Computed values

compound; space group; system; functional; result
Cs₂SrNpO₆; Fm-3m; 237Np Mössbauer parameters; r²SCAN; "chemical isomer shift of neptunium with respect to NpAl₂ -89 mm/s; quadrupole coupling eQV_zz at the Np site 0.00 mm/s"
Na₂NpF₈; I4/mmm; 237Np Mössbauer parameters; r²SCAN; chemical isomer shift of neptunium with respect to NpAl₂ -59 mm/s
Sr₂HgNpO₆; C2/m; 237Np Mössbauer parameters; r²SCAN; chemical isomer shift of neptunium with respect to NpAl₂ -61 mm/s
Rb3Pb2NpTe6; C2/m; 237Np Mössbauer spectrum; r²SCAN+rVV10; chemical isomer shift of neptunium with respect to NpAl₂ 1 mm/s
cubic Laves phase NpRu₂; -; 237Np Mössbauer parameters; r²SCAN; "chemical isomer shift of neptunium with respect to NpAl₂ -14 mm/s; quadrupole coupling eQV_zz at the Np site 0.00 mm/s"
EuNpO4; C2/c; 237Np Mössbauer spectrum; r²SCAN; chemical isomer shift of neptunium with respect to NpAl₂ -30 mm/s
K₂PbNp₃S₈; R3m; 237Np Mössbauer parameters; r²SCAN+rVV10; chemical isomer shift of neptunium with respect to NpAl₂ -3 mm/s
CsK₂NpCl₆; P2₁/c; 237Np Mössbauer parameters; r²SCAN; chemical isomer shift of neptunium with respect to NpAl₂ 30 mm/s
RbNaNpBr6; P-31c; 237Np Mössbauer spectrum; r²SCAN; chemical isomer shift of neptunium with respect to NpAl₂ -2 mm/s
Li₃YNp₂Se₆; C2/m; 237Np Mössbauer parameters; r²SCAN; chemical isomer shift of neptunium with respect to NpAl₂ 22 mm/s
Np₂Rh₃Ir₃; Pmmm; 237Np Mössbauer parameters; r²SCAN; chemical isomer shift of neptunium with respect to NpAl₂ -32 mm/s
Ba₂ZnNpO₆; Fm-3m; 237Np Mössbauer parameters; r²SCAN; chemical isomer shift of neptunium with respect to NpAl₂ -61 mm/s
CsNpI4; C2/c; 237Np Mössbauer spectrum; r²SCAN; chemical isomer shift of neptunium with respect to NpAl₂ 28 mm/s
Na₄NpS₅; I4/m; 237Np Mössbauer parameters; r²SCAN; chemical isomer shift of neptunium with respect to NpAl₂ -32 mm/s
GdNpO₄; P4/mmm; 237Np Mössbauer parameters; r²SCAN; chemical isomer shift of neptunium with respect to NpAl₂ -29 mm/s
In₃NpF₇; Cm; 237Np Mössbauer parameters; r²SCAN; chemical isomer shift of neptunium with respect to NpAl₂ -6 mm/s